Compound & Symmetry & Case & Method & Remark & Surface energy [J/m2] \\
\hline
Pd8Sn & I4/mmm, no. 139 & (1 1 0) surface, 17.6 Å film & DFT (LDA) & doubtful: it includes the strain energy of another functional's geometry & 2.09 \\
MgCdZnSe3 & Imm2, no. 44 & (0 1 0) surface, 6.2 Å film & hybrid DFT (HSE06) & - & 0.41 \\
ScGe (scandium monogermanide) & I41/amd, no. 141 & (0 0 1) surface, 10.0 Å film & AM05 & doubtful: it includes the strain energy of another functional's geometry & 1.14 \\
Au2GaSn2 & Cmc21, no. 36 & (0 1 0) surface, 19.4 Å film & r2SCAN+SOC & doubtful: it includes the strain energy of another functional's geometry & 0.66 \\
Ba2PbF6 & Immm & (100) surface, 6.4 Å film & r2SCAN+SOC & doubtful: it includes the strain energy of another functional's geometry & 0.45 \\
LaBS3 & P21/m, no. 11 & (1 0 0) surface, 10.0 Å film & DFT (LDA) & doubtful: it includes the strain energy of another functional's geometry & 0.32 \\
LaPt2Zn2 & I4/mmm, no. 139 & (1 0 0) surface, 8.0 Å film & hybrid DFT (HSE06) & doubtful: it includes the strain energy of another functional's geometry & 1.22 \\
Co5Ge3 & P63/mcm & (10-11) surface, 9.3 Å film & PET-OMat-S (machine-learned potential) & - & 1.55 \\
MgPb2S2Se & P3m1 & (11-20) surface, 4.1 Å film & hybrid DFT (HSE06) & - & 0.15 \\
BeAg2SnS4 & I-42m, no. 121 & (1 0 0) surface, 7.9 Å film & mBEEF & doubtful: it includes the strain energy of another functional's geometry & 0.69 \\
MgRuO4 & P21/c, no. 14 & (0 0 1) surface, 10.0 Å film & DFT (LDA) & doubtful: it includes the strain energy of another functional's geometry & 1.42 \\
TiSiSb & P4/nmm, no. 129 & (1 0 0) surface, 5.4 Å film & DFT (r2SCAN) & - & 1.54 \\